Simulation summary

ZrSnS4 (Imma), (110) surface, 7.7 Å film by r2SCAN -> valence band maximum below the vacuum level 6.43 eV
Ni3AgAl4 (P4/mmm), (110) surface, 10.2 Å film by LDA -> WF 4.79 eV